BaLi2GeS4 in I-42m, No. 121 by r2SCAN shifted to the HSE06 gap => ordinary refractive index at 589 nm 2.21, index of refraction for c-polarized light (589 nm) 2.20
C12H12N2OS in P21 by r2SCAN+rVV10 shifted to the HSE06 gap => refractive index nb at 589 nm 1.79, refractive index at 589 nm in a direction 24° from the a axis 1.83, index of refraction at 589 nm for light polarized 11° from the c-axis 1.99
Li3NiCO7P in P2_1/m, No. 11 by r2SCAN+U shifted to the HSE06 gap => refractive index nb at 589 nm 1.60, refractive index at 589 nm in a direction 23° from the a axis 1.66, index of refraction at 589 nm for light polarized 17° from the c-axis 1.70
SnMgBa2Se5 in Cmc2_1, No. 36 by r2SCAN+rVV10 shifted to the HSE06 gap => refractive index at 589 nm for light polarized along a 2.66, refractive index nb at 589 nm 2.61, index of refraction for c-polarized light (589 nm) 2.84
BiMnO4 in Cmcm by r2SCAN+U shifted to the HSE06 gap => refractive index at 589 nm for light polarized along a 2.70, refractive index nb at 589 nm 2.66, index of refraction for c-polarized light (589 nm) 2.41
K3Tl3CoO8 in R-3m by r2SCAN shifted to the HSE06 gap => ordinary refractive index at 589 nm 2.38, index of refraction for c-polarized light (589 nm) 2.03
RuCoBaO5 in P-1, No. 2 by r2SCAN+U shifted to the HSE06 gap => index of refraction at 589 nm for light polarized 23° from the c-axis 2.87, refractive index at 589 nm in a direction 32° from the a axis 3.15, n(589 nm, E nearly ⊥ ac) 3.34
Ca3C3Br2 in Cmcm, No. 63 by r2SCAN shifted to the HSE06 gap => refractive index at 589 nm for light polarized along a 2.13, refractive index nb at 589 nm 2.14, index of refraction for c-polarized light (589 nm) 3.31
PoCl3F in C2/m, No. 12 by r2SCAN shifted to the HSE06 gap with spin–orbit coupling => refractive index at 589 nm in a direction 30° from the a axis 2.03, index of refraction at 589 nm for light polarized 56° from the c-axis 2.11, refractive index nb at 589 nm 2.52
Cs2CeS2Cl2 in I4/mmm by r2SCAN+rVV10 shifted to the HSE06 gap => ordinary refractive index at 589 nm 2.23, index of refraction for c-polarized light (589 nm) 1.90
Bi2Mn2Ca in P2_1/m, No. 11 by r2SCAN shifted to the HSE06 gap => refractive index nb at 589 nm 3.82, index of refraction at 589 nm for light polarized 39° from the c-axis 3.94, refractive index at 589 nm in a direction 43° from the a axis 4.28
VF4 in C2/m, No. 12 by r2SCAN+U+rVV10 shifted to the HSE06 gap => refractive index at 589 nm in a direction 10° from the a axis 1.52, refractive index nb at 589 nm 1.65, index of refraction at 589 nm almost perpendicular to the ab-plane 1.91
Sn3Ba2O8 in C2/m, No. 12 by r2SCAN shifted to the HSE06 gap => refractive index at 589 nm in a direction 3° from the a axis 1.86, index of refraction at 589 nm almost perpendicular to the ab-plane 1.88, refractive index nb at 589 nm 1.89
C9H10Cl2CuN2 in P-1, No. 2 by r2SCAN+rVV10 shifted to the HSE06 gap => n(589 nm, E nearly ⊥ ac) 1.63, refractive index at 589 nm in a direction 30° from the a axis 1.85, index of refraction at 589 nm for light polarized 41° from the c-axis 2.02
CaBa2Cl6 in Immm, No. 71 by r2SCAN+rVV10 shifted to the HSE06 gap => refractive index at 589 nm for light polarized along a 1.73, refractive index nb at 589 nm 1.74, index of refraction for c-polarized light (589 nm) 1.74
walstromite (Ca2BaSi3O9) by r2SCAN shifted to the HSE06 gap => n (λ = 589 nm, E at 36° to b) 1.69, index of refraction at 589 nm for light polarized 37° from the c-axis 1.69, refractive index at 589 nm in a direction 37° from the a axis 1.70
BaGe2Br6 in C2/m, No. 12 by r2SCAN+rVV10 shifted to the HSE06 gap => refractive index at 589 nm in a direction 26° from the a axis 2.08, index of refraction at 589 nm for light polarized 58° from the c-axis 2.18, refractive index nb at 589 nm 3.10
C8H10CuNS in R3, No. 146 by r2SCAN+rVV10 shifted to the HSE06 gap => ordinary refractive index at 589 nm 1.90, index of refraction for c-polarized light (589 nm) 1.85
C12H9ClN4O3 in Cc, No. 9 by r2SCAN+rVV10 shifted to the HSE06 gap => index of refraction at 589 nm for light polarized 39° from the c-axis 1.78, refractive index at 589 nm in a direction 33° from the a axis 2.10, refractive index nb at 589 nm 2.14
Sm2Te2S in Cmcm, No. 63 by r2SCAN+rVV10 shifted to the HSE06 gap => refractive index at 589 nm for light polarized along a 4.07, refractive index nb at 589 nm 3.36, index of refraction for c-polarized light (589 nm) 3.28
BiTlOSe in P4/nmm, No. 129 by r2SCAN+rVV10 shifted to the HSE06 gap => ordinary refractive index at 589 nm 5.12, index of refraction for c-polarized light (589 nm) 3.90
RbInBiH in R3m by r2SCAN+rVV10 shifted to the HSE06 gap => ordinary refractive index at 589 nm 3.42, index of refraction for c-polarized light (589 nm) 2.75
LaSrS2F in P4/nmm, No. 129 by r2SCAN shifted to the HSE06 gap => ordinary refractive index at 589 nm 2.22, index of refraction for c-polarized light (589 nm) 2.36
GaGeBr in Cmcm, No. 63 by r2SCAN+rVV10 shifted to the HSE06 gap => refractive index at 589 nm for light polarized along a 3.92, refractive index nb at 589 nm 2.84, index of refraction for c-polarized light (589 nm) 2.94